| compound | space group | system | method | remark | result |
|---|---|---|---|---|---|
| Al2 Pt1 | Fm-3m | Sb atom occupying an Al lattice site (SbAl), rich limits from the elemental reference phases or the onset of spontaneous vacancy formation, neglecting secondary compound phases | optB86b-vdW on r2SCAN geometries | not checked against measurements | solution energy of Sb under Pt-rich conditions, relative to bulk Sb -0.25 eV; solution energy of Sb under Al-rich conditions, relative to bulk Sb 1.07 eV |
| gaseous Ta(SiMe3)F4 | - | name: tetrafluoro(trimethylsilyl)tantalum | G0W0@ωB97X-D3(BJ)//ωB97X-D3(BJ) | not checked against measurements | binding energy of occupied level 13 counted down from the HOMO, degenerate levels counted once 15.5 eV; binding energy of occupied level 14 counted down from the HOMO, degenerate levels counted once 16.0 eV; binding energy of occupied level 15 counted down from the HOMO, degenerate levels counted once 16.2 eV; binding energy of occupied level 16 counted down from the HOMO, degenerate levels counted once 16.2 eV; binding energy of occupied level 17 counted down from the HOMO, degenerate levels counted once 16.8 eV; binding energy of occupied level 18 counted down from the HOMO, degenerate levels counted once 17.0 eV |
| TiN | Fm-3m | free-standing 0.63 nm diameter [111] nanowire, 24 atoms per repeat, as Ti12N12 | RPBE on rescaled r2SCAN geometries | - | Fermi-level DOS per atom 0.348 states/(eV atom) |
| oxygen diffusion along the Σ5 (210)[001] symmetric tilt grain boundary in fcc copper | - | - | DFT (PBEsol) | the same calculation in r2SCAN missed its lab check | solute segregation energy from the preferred site in bulk copper (negative for binding) -1.17 eV |
| reaction Si3H8* → SiH3SiH2* + SiH3* on Si-terminated IrSi(011) (axes b < a < c) precovered with 5.1 F per nm² | - | supercell area of 1.57 nm² | r2SCAN+rVV10//rev-vdW-DF2 | the same calculation in rev-vdW-DF2 missed its lab check on clean surfaces' barriers; the surface itself rearranges; only an estimate, as no saddle converged; the clean surface's value is doubtful; further bonds break past the saddle | change in transition-state energy from the clean surface, with both energies relative to the gas -0.03 eV |
| amorphous In-Ga-Zn oxide (In:Ga:Zn = 5:1:6) | - | Zn atom (bonded to 5 O; 2.65 Å from the defect) at an O vacancy holding two H (charge +2; as one H on metal and a hydroxyl; the missing O was bonded to 4 Zn; nearest metals Zn at 1.9 Å, Zn at 1.9 Å, Zn at 2.0 Å, Zn at 2.0 Å and Ga at 3.6 Å) | LAK on r2SCAN geometries | such values missed their lab check; a learned potential made the glass | ⁶⁷Zn quadrupolar coupling constant C_Q 15.4 MHz |
| Si dangling bond with three N back-bonds plus an added S atom near the interface between SiO2 and Si3N4 | - | a-Si3N4 side of interface 1, d = 6.8 Å | HISS | one site in one model; shallow levels aren't counted; a lower structure may be missing; the passivant also bonds to other atoms; the passivant doesn't stay bonded at the defect; the defect moves or rebonds away from this site; its rebonding leaves an atom further out short of a bond | equilibrium trap charge state with E_F at E_v of a-Si3N4 3 e; equilibrium defect charge in the n-type limit, E_F = E_C of amorphous Si3N4 -3 e |
| α-Al2O3 | - | F-La pair (FO–LaAl), charge state +1 | r2SCAN meta-GGA | such values missed their lab check, which had only other elements | Al 2p binding energy shift relative to defect-free bulk in the initial-state approximation (single atom 2.3 Å from the defect centre) 0.71 eV; Al 2p binding energy shift relative to defect-free bulk in the initial-state approximation (single atom 2.5 Å from the defect centre) 0.48 eV; Al 2p binding energy shift relative to defect-free bulk in the initial-state approximation (single atom 2.9 Å from the defect centre) 0.71 eV |
| amorphous gallium-zinc oxide (1:1 Ga:Zn) | - | O atom (bonded to 1 Ga and 3 Zn; 3.27 Å from the defect) at an O vacancy (charge +2; the missing O was bonded to 2 Ga and 2 Zn; nearest metals Ga at 1.8 Å, Ga at 2.0 Å, Zn at 2.1 Å, Zn at 2.6 Å and Zn at 3.4 Å) | r2SCAN meta-GGA | not checked against measurements; a learned potential made the glass; without the cell's charged background, about 0.2 eV higher per unit of positive charge; with the core hole its sign may differ | initial-state chemical shift of the O 1s binding energy from its mean in the defect-free film 0.32 eV; initial-state O 1s core-level shift (CLS) from the same atom's binding energy in the pristine structure 0.09 eV |
| bond cleavage in HCOOH* to yield HCOO* and H* on Ir(211) with an acetylacetonate adlayer of 1.6 ligands nm⁻² | - | 1.82 nm² cell, acac: acetylacetonate | harmonic transition-state theory on rev-vdW-DF2 | this method missed its lab check on clean surfaces' barriers; the layer rearranges into a lower form than its reference; the layer has a lower arrangement that the search missed; counts from the reactant's rearranged layer; the top may be too high, as its layer is in a higher form than the reactant's; the search may have missed a lower arrangement of the layer | log10 of the forward rate constant in s⁻¹ at 200 °C 11.2; log10 of the forward rate constant in s⁻¹ at 300 °C 11.5; log10 of the forward rate constant in s⁻¹ at 400 °C 11.7; log10 of the reverse rate constant in s⁻¹ at 300 °C, per site at unit coverages 0.2 |
| amorphous gallium-zinc oxide (1:5 Ga:Zn) | - | Zn atom (bonded to 3 O; to 4 O without the defect; 2.25 Å from the defect) at an O vacancy holding two H (charge +2; as one H on metal and a hydroxyl; the missing O was bonded to 4 Zn; nearest metals Zn at 1.9 Å, Zn at 1.9 Å, Zn at 2.3 Å, Zn at 2.9 Å and Zn at 3.1 Å) | r2SCAN meta-GGA | such values missed their lab check; a learned potential made the glass | ⁶⁷Zn quadrupolar coupling constant C_Q 51.6 MHz; asymmetry parameter of the nuclear quadrupole interaction 0.26 |
| adsorbed Al(C2H5)2(acac) on NiAl(100) with Al termination | - | acac: acetylacetonate | rev-vdW-DF2 | - | shortest C-Al distance (adsorbate C, surface Al) 2.16 Å; shortest O-Al distance (adsorbate O, surface Al) 1.90 Å; longest intra-adsorbate Al-C bond length 1.99 Å; longest carbon-carbon bond length in the adsorbate 1.54 Å; longest intra-adsorbate Al-O bond length 1.90 Å; longest intra-adsorbate C-O bond length 1.48 Å |
| h-BN | P6_3/mmc | Si-vacancy pair (SiB–VB), at the measured lattice, charge -3, spin 1/2, about C1 symmetry, nucleus: B with 4 N at 1.54 to 1.57 Å, 2.94 Å from the atom with the most spin | r2SCAN on HSE06 geometries | in a test radical the isotropic part was over 25% off the all-electron value | ¹¹B Fermi contact term A_iso 27.2 MHz; b(¹¹B) (A∥ = a + 2b) 3.20 MHz |
| germanium dangling bond with three oxygen neighbors close to the interface of nitrided GeO2 with Ge(001) | - | 5.1 Å into the amorphous GeO2 from interface 1, total charge 0, reaction: Ge• + HF → Ge-F + H | r2SCAN meta-GGA | one path at one site in one model; the released atom ends up bonded, not free; not checked against measurements | barrier for the forward reaction 1.62 eV; reverse energy barrier 1.70 eV; reaction energy ΔE_r (E_FS − E_IS) -0.08 eV |
| elementary step Al(N(CH3)2)(Cp)* → Al(N(CH3)2)* + (Cp)* on the mixed Al/Ru termination of RuAl(110) | - | - | harmonic transition-state theory on RPBE//rev-vdW-DF2 | - | log10 of the reverse rate constant in s⁻¹ at 300 °C, per site at unit coverages 4.5 |
| gaseous Al3(C6H18PSi2)3H6 in the saturated vapor over solid Al3(C6H18PSi2)3H6 (C6H18PSi2 has SMILES C[Si](C)(C)[P-][Si](C)(C)C) | - | molecular crystal, space group P63 | PBE0-D4//rev-vdW-DF2 | the same calculation in rev-vdW-DF2 missed its lab check on differences between like compounds; melting and decomposition are ignored; this method overstates metal-organics' vapor pressures, on average over tenfold | mole fraction at the temperature giving a vapor pressure of 1 Torr 1 |
| SiO2/strained-Si0.75Ge0.25(110) (in-plane lattice constant of Si) | - | O vacancy (charge 0; 0.6 Å into the amorphous SiO2 from the interface; nearest its centre are Si at 1.2 Å, Si at 1.3 Å and O at 2.3 Å) in a stack | PBEsol on HSE06 geometries | atoms' shifts narrowly missed their lab check; one small model of the interface | initial-state O 1s XPS shift produced by the defect at a single atomic site 3.6 Å from its center -0.05 eV; average initial-state O 1s BE shift due to the defect for 2 atoms 3.7 Å from its center 0.01 eV; initial-state O 1s XPS shift produced by the defect at a single atomic site 3.9 Å from its center 0.00 eV; initial-state Si 2p XPS shift produced by the defect at a single atomic site 4.0 Å from its center 0.02 eV |
| amorphous In-Ga-Zn oxide (In:Ga:Zn = 3:2:1) | - | O atom (bonded to 3 In and 1 Zn at 2.11 to 2.22 Å), defect-free, quenched sample 6 | r2SCAN with semicore states | such values missed their lab check; a learned potential made the glass; the sign means little, as η is near 1 | oxygen-17 quadrupolar coupling C_Q -3.37 MHz |
| breakup of surface-bound Ti(CH3)Cl2 into surface-bound Ti(CH3)Cl and Cl fragments on (021)-oriented, Si-terminated C49 TiSi2 (crystal axes chosen so that a < c < b) | - | - | harmonic transition-state theory on optB88-vdW//rev-vdW-DF2 | the same calculation in rev-vdW-DF2 missed its lab check on barriers; the saddle has no imaginary mode on a rigid slab; the barrier may be far too high, as the path may not begin at the reactant's lowest pose; the saddle is mainly another motion than the bond's breaking | log10 of the reverse rate constant in s⁻¹ at 300 °C, per site at unit coverages 5.0 |
| NaCl-type GaN with 25% Zn and 25% Ge substitution on the cation sublattice | - | zero external stress, random alloy modelled by one Ga24Zn12Ge12N48 SQS | r2SCAN meta-GGA | the same calculation in HSE06 missed its lab check | calculated band gap (counting any defect levels) 0.72 eV |
| 7 at.% F-doped silica glass (SiOF) modeled as Si36F8O68 | - | reaction Si-F + H2S → Si-SH + HF of one molecule with one Si-F bond, at one 1.58 Å Si–F bond selected for a low transition-state energy, attacked Si coordinated by 1 F and 3 O, leaving F by 1 Si | rev-vdW-DF2 on r2SCAN+rVV10 geometries | barely checked against measurements; the glass is a bond-switching model; probably about 0.2 eV too low, to judge by coupled cluster on molecules | reaction barrier measured from the free molecule and the empty glass 1.35 eV; barrier to reaction from the molecule's energetically most favourable state beside the bond 1.81 eV |
| Al2O3/4H-SiC(0001) interface | - | Al atom (bonded to 2 O at 1.78 to 1.84 Å, 1 C at 2.00 Å and 1 Al at 2.49 Å; 2.0 Å from the defect's centre; 1.1 Å into the amorphous Al2O3 from the interface at the C face (000-1) of 4H-SiC) at an O vacancy (charge -2; 1.8 Å into the amorphous Al2O3 from the interface at the C face (000-1) of 4H-SiC) in a stack | PBEsol ΔSCF on HSE06 geometries | atoms' shifts narrowly missed their lab check; one small model of the interface; the frozen core made Al's shifts 12% off in test molecules | Al 2p binding energy shift with respect to the same atom without the defect -2.23 eV; Al 2p ΔBE, initial-state part (with defect minus without, same atom) -1.74 eV; final-state contribution to the Al 2p core-level shift relative to the same atom without the defect -0.49 eV |
| fluorinated wurtzite ZnO(10-10) with 11.9 F per nm² | - | surface O atom (bonded to 2 Zn, and to Al of the adsorbate; 1.5 Å below the adsorbate-free surface's top heavy atom) beside reacted AlMe2Cl (split into C2H6Al (on F, O and Zn) and Cl (on Zn)), at a coverage of 0.75/nm² | r2SCAN+rVV10 | the surface is metastable, as it has a lower form; other products may be lower | shortest O-Zn bond distance 1.88 Å; maximum bond distance r_max(O–Zn) 1.95 Å; d(O–Al_ads) 1.81 Å |
| Si | Fd-3m | Si-site Ge at a full 60° dislocation, Burgers vector 1/2⟨110⟩, line along ⟨110⟩, glide plane (111), core structure: glide set, with a 5/7 ring and its core atoms paired along the line, one defect per 15.4 Å of line | HSE06 on r2SCAN geometries | the same calculation in r2SCAN missed its lab check | segregation energy to the dislocation with E_F at VBM + 0.23 eV, sign chosen so that positive means attraction 0.17 eV; segregation energy to the dislocation with E_F at VBM + 0.73 eV, sign chosen so that positive means attraction 0.17 eV |
| Pd diffusing along the Σ11 (113)[1-10] STGB of fcc Rh | - | - | r2SCAN meta-GGA | this method missed its lab check | energy barrier for migration along [1-10] of the pair formed by Pd on a Rh site and a Rh vacancy 1.00 eV; energy barrier for migration along [33-2] of the pair formed by Pd on a Rh site and a Rh vacancy 1.91 eV |
| added fluorine atom in amorphous W4N | - | one simulation cell, energetically preferred site, three W atoms at 2.08, 2.10 and 2.24 Å, ZPE neglected | r2SCAN meta-GGA | not checked against measurements; the glass itself settled at a site, which makes this unsure; a most stable site has a host atom moved to another place, and a lower one may have been missed; a learned potential made the glass | energy of solution per solute atom at the most favorable site with respect to gas-phase F2 -2.20 eV |
| a Si dangling bond (backed by three C) with added O near the interface of SiO2 on the polar faces of 4H-SiC (model 3) | - | 0.7 Å into the 4H-SiC from interface 1, the Si face, (0001), of 4H-SiC against SiO2 | HSE06 hybrid DFT | one site in one model; the site was built around H, so may be tight; a lower structure may be missing; not checked against measurements | energy gain on capture of a free O atom (positive if bound) without change of the charge state 0 4.71 eV; energy gain on capture of a free O atom (positive if bound) without change of the charge state -1 6.73 eV; energy gain on capture of a neutral O atom from vacuum (Fermi level at the centre of the 4H-SiC gap, positive if exothermic) 5.46 eV; O binding energy E_b (free-atom reference, positive if bound, E_F at the 4H-SiC CBM) 6.73 eV |
| solid Hf(C6H10NO)2(NEt2)2 (C6H10NO has SMILES CN=C(C)C=C(C)[O-]) | - | molecular crystal, C2/c symmetry, primitive-cell Z = 2, hypothetical structure with the Zr analogue as template | r2SCAN+rVV10//rev-vdW-DF2 | the same calculation in rev-vdW-DF2 missed its lab check on differences between like compounds; melting and decomposition are ignored | log10 of the 25 °C saturation vapor pressure in Pa -5.6; log10 of the 100 °C saturation vapor pressure in Pa -0.7; log10 of the 150 °C saturation vapor pressure in Pa 1.5; log10 of the 200 °C saturation vapor pressure in Pa 3.3; temperature for a sublimation pressure of 1 Torr 439 K |
| zinc-blende AlAs | F-43m | migration of the B interstitial, path: the lowest for long-range travel, charge -1 | r2SCAN meta-GGA | a rival form or path lies close; not checked against measurements | migration energy E_m at ΔV/V_0 = -1.5% (hydrostatic) 0.388 eV; migration energy E_m at ΔV/V_0 = +1.5% (hydrostatic) 0.481 eV; E_m at -2% biaxial (001) in-plane strain, most favourable orientation 0.334 eV; E_m at +2% biaxial (001) in-plane strain, most favourable orientation 0.458 eV; E_m under [110] uniaxial stress at -1% strain (most favourable orientation) 0.376 eV; E_m under [110] uniaxial stress at +1% strain (most favourable orientation) 0.345 eV |
| reaction Co(tmeda)Cl2(g) + 4/21 O3(g) → Co(s) + 6/7 tmeda(g) + 2/7 HCN(g) + 4/7 CO(g) + 2 HCl(g) | - | tmeda: tetramethylethylenediamine | RPBE//rev-vdW-DF2 | this method missed its lab check, putting depositions too far uphill | ΔE_el for the reaction 0.31 eV; Gibbs free energy change at 200 °C for gaseous reactants and products each at 1 bar -1.76 eV; Gibbs free energy change at 300 °C for gaseous reactants and products each at 1 bar -2.12 eV; Gibbs free energy change at 400 °C for gaseous reactants and products each at 1 bar -2.48 eV |
| MoSi2 | I4/mmm | 0.2 at.% excess Si | RPBE + transition-state theory with r2SCAN vibrations | the same calculation in r2SCAN missed its lab check on diffusion in compounds; may not be converged with the cell's size; a lower path may exist | activation energy for net-transport (non-tracer) diffusion of Si in the basal plane at 300 °C 3.69 eV; common logarithm of the basal-plane net-transport diffusivity (not the tracer value) of silicon in cm²/s at 100 °C -49.2; common logarithm of the basal-plane net-transport diffusivity (not the tracer value) of silicon in cm²/s at 300 °C -31.8; common logarithm of the basal-plane net-transport diffusivity (not the tracer value) of silicon in cm²/s at 400 °C -27.0 |
| AlN(10-10) fully covered with Al–NH2 and N–H groups (one adsorbate per top-layer Al or N) | - | band of the symmetric N-H stretch of hydrogen-bonded NH2 bonded to Al (one mode per cell) at the reacting site before the step N-H* + N-Hf(NH2)3* → (N)2Hf(NH2)2* + NH3 (earlier: HfCl4 binds at N-H and loses Cl as HCl, then NH3 replaces the grafted group's Cl with NH2, releasing HCl (three times)), 0.9 nm² surface cell | DFT (PBEsol) | not checked against measurements; another conformer than in r2SCAN+rVV10 | out-of-plane IR intensity per cell 0.2 km/mol |